Simulation summary

Crystal, Functional, Distance to the closest Cu atom at the energetically most favorable site [Å], "Vertical distance above the outermost atom of the clean surface, at the minimum-energy site [Å]", Bader partial charge at the energetically preferred site [e], "abs(ms) of the adatom from Hirshfeld partitioning, lowest-energy adsorption site [Bohr magnetons]"
single Al adatom on the Cu(100) surface, r²SCAN+rVV10, 2.42, 1.63, 0.97, 0.00